First-principles data

DFT (r2SCAN) predicts that interstitial Zr in amorphous Si$_{3}$N$_{4}$ (charge 0 e, most stable site in each amorphous cell, cell-averaged) (remark: this method missed its lab check; a learned potential made the glass; the guest binds to a flaw of the glass in some cells) has a shortest interatomic distance from Zr of 2.12 Å.
BEEF-vdW on rev-vdW-DF2 geometries gives an ordered monolayer of the phosphonic acid C11H25O3P (R-PO(OH)2 → RPO3H* + ½ H2, R = undecyl) on bare NiAl(110) (remark: not checked against measurements; a small difference, which magnifies errors) a ΔE per added molecule (3.46 → 4.33 molecules/nm², ΔE < 0 favorable) of -3.1 eV.
HISS gives the N_2O≡Si• dangling bond with added H, near the Si$_{2}$N$_{2}$O/Si(001) interface (z = 3.4 Å into amorphous Si$_{2}$N$_{2}$O, with z = 0 at interface 2) (remark: one site in one model; shallow levels aren't counted; a lower structure may be missing; a form with H as a separate proton is probably lower) a thermodynamically stable charge state across the entire band gap of Si of 0.00 e.
ωB97M-V/SMD//B3LYP-D4 with no outer waters predicts that the uncharged aqueous species [MoO(H$_{3}$SiO$_{4}$)(OH)$_{2}$(H$_{2}$O)$_{2}$] (distorted octahedral, doublet, ligand bound by 1 O, protonated at O ×3; ligand, in any protonation state: silicate) has a partial charge on Mo from IAO population analysis of 1.80 e, a sum of IAO partial charges over the atoms of the H$_{3}$SiO$_{4}$ ligand of -0.55 e, a mean IAO charge of the hydroxo ligands of -0.47 e, a q$_{IAO}$(O$_{oxo}$) of -0.58 e, a mean IAO partial charge on the H₂O ligands of 0.13 e and a partial charge on the most positive H atom from intrinsic atomic orbital analysis of 0.440 e.
PBEsol on HSE06 geometries predicts that Fe$_{Ge}$ in rutile germania (charge 0, spin 1, about D2h symmetry, nucleus: O with 3 Ge at 1.88 to 1.91 Å, 3.93 Å from the atom with the most spin, mean of 8 alike) has a ¹⁷O hyperfine coupling (A$_{xx}$ + A$_{yy}$ + A$_{zz}$)/3 of -0.47 MHz, a ¹⁷O anisotropic HFCC A$_{aniso}$ (A∥ = A$_{iso}$ + 2A_aniso) of -0.45 MHz, a ¹⁷O nuclear quadrupole coupling e²Qq/h of 7.78 MHz and a N↑ − N↓ in the atom's Voronoi cell of 0.004 electrons.
DFT (r2SCAN) predicts that an O atom (bonded to 1 In, 1 Ga and 1 Zn; 2.74 Å from the defect) at an O vacancy holding two H (charge +2; as one H on metal and a hydroxyl; the missing O was bonded to 1 Ga and 3 Zn; nearest metals Ga at 1.6 Å, Zn at 2.1 Å, Zn at 2.1 Å, Zn at 2.6 Å and In at 3.4 Å) in In-Ga-Zn oxide (amorphous, 1:3:6 metal atomic ratio) (remark: such values missed their lab check; a learned potential made the glass) has an electric quadrupole coupling constant C_Q of the O-17 nucleus of 5.07 MHz and an asymmetry parameter of the nuclear quadrupole interaction of 0.37.
rev-vdW-DF2 predicts that the band of the symmetric N-C stretch of CH3 bonded to N (3 modes per cell) at the reacting site after the step Ge-H* + Hf(NMe2)4 → Ge-Hf(NMe2)3* + HNMe2 on 2×1-reconstructed (100) face of germanium with one hydrogen atom chemisorbed on every dimer atom (1.3 nm² per periodic cell) (remark: not checked against measurements; the product may have lower forms) has an IR intensity per cell with the field normal to the surface of 17 km/mol.
rev-vdW-DF2 predicts that the reaction Ni(CH2CHCH2)(Cp)* → Ni(cyclo[CCHCHCHCH])(CH2CHCH2)* + H* on Al-terminated Ni2Al3(10-11) (remark: this method missed its lab check; the path may rise further; only an estimate, as no saddle converged) has an activation energy from the adsorbed reactant of 0.03 eV and a transition-state energy referenced to the vapor-phase reactant of -1.13 eV.
rev-vdW-DF2 gives an adlayer of atomic F on Al/Cu-terminated θ-CuAl2(101) (1.41 nm² cell) (remark: the surface itself rearranges; at best metastable in rev-vdW-DF2; lies above a mixture of thinner and denser layers in rev-vdW-DF2) a work function of the adsorbate-covered surface at 8.5 per nm² of 5.54 eV and a q$_{Bader}$ per adsorbate (average, 8.5 nm⁻²) of -0.91 e.
DFT (r2SCAN) gives the F$_{O}$-Zr$_{La}$ complex in hexagonal lanthana (most favourable atomic arrangement for each defect charge) (remark: the supercell may bias an open shell's anisotropy; not checked against measurements) a strain derivative of the defect formation energy, dE_f/dε, for biaxial tension in the (001) plane, q = +1, E$_{F}$ at the VBM of 62 meV/%, a minimum ∂E$_{form}$/∂ε over orientations, uniaxial tension along [100] with lateral relaxation, charge state +1, Fermi level at E$_{v}$ of -31 meV/% and a formation energy change per unit tensile strain under [100] uniaxial stress, highest value over orientations, q = +1, E$_{F}$ at the valence band maximum of 41 meV/%.
r²SCAN on HSE06 geometries gives Ca$_{Zr}$ in m-zirconium dioxide (charge -1, spin 1/2, about C1 symmetry, nucleus: Zr with 7 O at 2.04 to 2.24 Å, 2.12 Å from the atom with the most spin) (remark: this charge is never the stable one; the isotropic part is numerically unsure by about 3 MHz; the isotropic part lacks core polarization; in a test radical the isotropic part was over 25% off the all-electron value) an isotropic ⁹¹Zr HFCC of 11.5 MHz.
HISS predicts that three-coordinated Si defect (2 × Si, 1 × O neighbors) near the interface of Si(001) with SiO$_{2}$ (1.2 Å into the Si from interface 1, total charge 0, reaction: Si-Cl + H2O → Si-OH + HCl) (remark: one path at one site in one model; an end point may not be fully relaxed; not checked against measurements) has a barrier for the forward reaction of 1.22 eV, a reverse barrier of 0.09 eV and a ΔE = E$_{final}$ − E$_{initial}$ of 1.13 eV.
DFT-PBEsol gives the band of the Si-O stretch of OH bonded to Si (mixed with the bend of OH bonded to Si; motion of the slab's own bonds; the higher in wavenumber of 2 such; one mode per cell) at the reacting site after the step O-H* + O-SiMe2(NMe2)* → (O)2SiMe2* + HNMe2 (earlier: SiMe2(NMe2)2 binds at O-H and loses NMe2 as HNMe2) on amorphous SiO$_{2}$ with a surface OH density of 4.1 nm⁻² (1.5 nm² per periodic cell) (remark: not checked against measurements; one small patch, and a learned potential made the glass; the product may have lower forms; rough, from few k-points) an infrared band strength per cell, summed over the two in-plane axes of 79 km/mol.
optB88-vdW//rev-vdW-DF2 predicts that the reaction MoI$_{4}$* + Si* → MoI$_{3}$* + SiI* on Si-terminated Mo$_{3}$Si(110) precovered with 8.9 Si per nm² (slab cell with a surface area of 1.35 nm²) (remark: the same calculation in rev-vdW-DF2 missed its lab check on clean surfaces' barriers; the clean surface's value is doubtful) has a change in apparent activation energy relative to the clean surface, both measured from the gas phase of 1.59 eV.
r²SCAN ΔSCF on r²SCAN+rVV10 geometries gives a surface Al atom (bonded to 3 N, and to N of the adsorbate; 0.1 Å above the adsorbate-free surface's top heavy atom) beside intact adsorbed SiMe3(NHSiMe3) on AlN(10-10) (clean surface) (areal coverage of 0.59 per square nanometer) (remark: its lab check passed, but had no case like this; its calibration, in a metal, may not carry over; at best metastable, as a reacted form is lower) an E$_{B}$(Al 2p3/2) (adsorbate-free surface E$_{vac}$ = 0, calibrated to one experimental line) of 77.97 eV.
DFT (r2SCAN) predicts that Ga-Gd co-doped wurtzite AlN with 4.17% Ga and 4.17% Gd on the cation sites (zero external stress, random alloy modelled by one Al$_{44}$Ga$_{2}$Gd$_{2}$N$_{48}$ SQS) has a static dielectric constant perpendicular to c at fixed strain of 8.27 and an ε$_{33}$^S (static) of 9.72.
harmonic transition-state theory on RPBE//rev-vdW-DF2 predicts that HCOOH* dissociation to HCOO* and H* on Rh(111) with 1.9 preadsorbed methylcyclopentadienyl groups per nm² (slab cell with a surface area of 1.57 nm²) has a log10 of the reverse rate constant in s⁻¹ at 300 °C, per site at unit coverages of 7.2.
DFT (r2SCAN) predicts that the Ca$_{Ga}$-V$_{N}$ complex in wurtzite gallium(III) nitride (P6$_{3}$mc) (most favourable atomic arrangement for each defect charge) (remark: not checked against measurements) has a minimum principal component of the elastic dipole tensor, charge state +1, Fermi level at the valence band maximum (positive for expansion) of 9.6 eV, an intermediate principal value of the elastic dipole tensor (positive = expansive) for charge state +1, Fermi level at the VBM of 14.5 eV and a largest principal elastic dipole component, q = +1, Fermi level referenced to and set at the VBM (positive sign for lattice dilation) of 16.4 eV.
rev-vdW-DF2 gives a 6-layer stack of BN in Ab Ca Ab Bc Ab Bc stacking (anion positions in capital letters, lowest atomic plane first) (remark: not checked against measurements) an out-of-plane distance between the interfacial atomic planes of layers 1 and 2 from the bottom of 3.269 Å, an out-of-plane distance between the interfacial atomic planes of layers 2 and 3 from the bottom of 3.258 Å, an out-of-plane distance between the interfacial atomic planes of layers 3 and 4 from the bottom of 3.260 Å, an out-of-plane distance between the interfacial atomic planes of layers 4 and 5 from the bottom of 3.258 Å and an out-of-plane distance between the interfacial atomic planes of layers 5 and 6 from the bottom of 3.269 Å.
LAK on r²SCAN geometries gives an O atom (bonded to 2 In and 2 Ga; to 2 In and 1 Ga without the defect; 3.32 Å from the defect) at an O vacancy with one H 3.4 Å away (charge -1; as H on metal; the missing O was bonded to 2 In, 1 Ga and 1 Zn; the metals nearest to the vacant site are In at 1.5 Å, In at 1.8 Å, In at 2.6 Å, In at 2.8 Å and Ga at 3.4 Å) in In-Ga-Zn oxide (amorphous, 2:3:1 metal atomic ratio) (remark: such values missed their lab check; a learned potential made the glass; metals trap two of the electrons, and in HSE06 such forms are almost never as stable as charge +1) an electric quadrupole coupling constant C_Q of the O-17 nucleus of -3.36 MHz.
DFT-PBEsol predicts that Ca-Si co-doped wurtzite GaN with 8.33% Ca and 8.33% Si on the cation sites ((0001) film, ε$_{xx}$ = ε$_{yy}$ = 0%, single SQS cell (Ga$_{40}$Ca$_{4}$Si$_{4}$N$_{48}$), single ferroelectric domain) (remark: not checked against measurements) has a C$_{11}$ of 303 GPa, a C$_{12}$ of 120 GPa, a C$_{13}$ of 100 GPa, a C$_{33}$ of 324 GPa and a C$_{44}$ of 79 GPa.
PBEsol ΔSCF on r²SCAN+rVV10 geometries gives a C atom (bonded to 3 H and Al, and to Hf of the surface) of intact adsorbed AlHMe2 on hydroxyl-covered monoclinic HfO$_{2}$(-111) with OH densities of 2.3 nm⁻² (terminal) and 2.3 nm⁻² (bridging) (areal coverage of 0.76 per square nanometer) (remark: not checked against measurements; a bond of the surface opens) a core-level C 1s binding-energy shift (relative to C bonded to 3 H and Al in gaseous AlHMe2) of -1.43 eV.
rev-vdW-DF2 gives the reaction SiH3CH3* → SiH2CH3* + H* on Si-terminated NbSi2(10-12) precovered with 5.2 I per nm² (1.53 nm² cell) (remark: this method missed its lab check on clean surfaces' barriers; the surface itself rearranges; the layer rearranges into a higher form than its reference, and a lower one may exist; it binds differently on the clean surface) a change in apparent activation energy relative to the clean surface, both measured from the gas phase of 0.48 eV.
r²SCAN+rVV10 on rescaled PBEsol geometries predicts that the ledge along [01-1] characteristic of vicinal planes tilted towards (111) from the (211) face of tungsten (Im-3m) (no reconstruction, monolayer-high, from the (433) vicinal surface with 6.4 Å wide terraces) (remark: such dipoles came out smaller than the few measured ones) has a step dipole moment per repeat unit (positive when it reduces the work function) of 0.172 D.
DFT (r2SCAN) gives Se on Si's site at the perfect screw dislocation in Si (Fd-3m) (Burgers vector 1/2⟨110⟩, line along ⟨110⟩, core structure: glide set, reconstructed with a double period, one defect per 15.4 Å of line) (remark: not checked against measurements) a charge transition level ε(+1/0) at the dislocation core, relative to the bulk VBM of 0.37 eV, a Fermi level above the bulk VBM at which the defect in the bulk changes between charge states +2 and +1 of 0.23 eV and a Fermi level above the bulk VBM at which the defect in the bulk changes between charge states +1 and 0 of 0.58 eV.
DD-r²SCAN predicts that Si on N's site next to interstitial H in β-Si3N4 (P63/m) (on the N site with 3 Si neighbours at a mean 1.73 Å, net spin 0 μB at charge +2 and 1 μB at charge +1, in a metastable form at charge +1) (remark: one charge is never the lowest (negative U); the pair isn't bound at some charges; such values missed their lab check) has a vertical PL energy, conduction band electron captured by the defect at q = +2 of 2.37 eV, a vertical absorption energy for exciting an electron from the defect at charge +1 to the conduction band of 5.07 eV, a vertical emission energy for radiative hole capture at charge state +1 of 1.89 eV and a vertical photoionization energy for hole emission from charge state +2 of 4.58 eV.
DD-RSH-CAM gives Fe$_{i}$ in LiNbO3-type lithium tantalate (remark: a lower state may be missing; less sure for a partly filled d or f shell; an unsure finite-size correction; the carriers may be the host's own; a charge may not be stable; the guest may have taken a host atom's site; this method missed its lab check) a (6+/5+) defect level above the top of the valence band of 0.40 eV and a (6+/5+) defect level below the bottom of the conduction band of 6.14 eV.
RPBE predicts that interstitial helium at the basal-plane ⟨a⟩-type edge dislocation in cobalt (P6$_{3}$/mmc) (dislocation with 1/3⟨11-20⟩ Burgers vector on the (0001) slip plane, line parallel to ⟨1-100⟩, supercell length 8.7 Å per defect along the line) has a nearest-neighbor distance of He in the bulk of 1.72 Å, a q_Löwdin(He), bulk of 0.12 e and a Hirshfeld-projected atomic moment of helium at a bulk site, away from the dislocation of 0.01 μB.
DFT (r2SCAN) predicts that vacancy-compensated Gd-doped Pca2₁ HfO$_{2}$, Gd on 6.25% of cation sites and vacancies on 1.56% of O sites ((111) thin film, -1% epitaxial strain, one Hf$_{30}$Gd$_{2}$O$_{63}$ SQS supercell, lowest unconstrained path found for ferroelectric switching of 32 f.u.) (remark: not checked against measurements) has a ferroelectric switching barrier of 36.8 meV per formula unit.
DFT (r2SCAN) predicts that vacancy-mediated migration of Hf in osmium (P6$_{3}$/mmc) (occupying the Os lattice site, associated with a missing Os atom) (remark: this method missed its lab check on differences between solutes) has a diffusion activation energy at the equilibrium vacancy concentration of 6.04 eV and an extrinsic diffusion activation energy (fixed vacancy concentration) of 2.76 eV.
harmonic transition-state theory on r²SCAN+rVV10//rev-vdW-DF2 gives the elementary step SiCl$_{4}$* → SiCl$_{3}$* + Cl* on the Rh-precovered (20.2 per nm²) Si-terminated RhSi(011) surface of MnP type, axes b < a < c (slab cell with a surface area of 1.58 nm²) (remark: the same calculation in rev-vdW-DF2 missed its lab check on clean surfaces' barriers; the saddle is mainly another motion than the bond's breaking; may be too fast, as any rise to the separated fragments isn't counted) a log10 of the forward rate constant in s⁻¹ at 200 °C of 10.9, a log10 of the forward rate constant in s⁻¹ at 300 °C of 11.2, a log10 of the forward rate constant in s⁻¹ at 400 °C of 11.4 and a log10 of the fraction of gas-phase collisions with the surface that lead to reaction at 300 °C of 0.0.
r²SCAN+rVV10//rev-vdW-DF2 predicts that HCOOH* dissociation to HCOO* and H* on Ir(211) with 1.6 preadsorbed methylcyclopentadienyl groups per nm² (slab cell with a surface area of 1.82 nm²) (remark: the same calculation in rev-vdW-DF2 missed its lab check on clean surfaces' barriers; any barrier to entering the layer is left out) has a transition-state energy referenced to the vapor-phase reactant of -1.13 eV.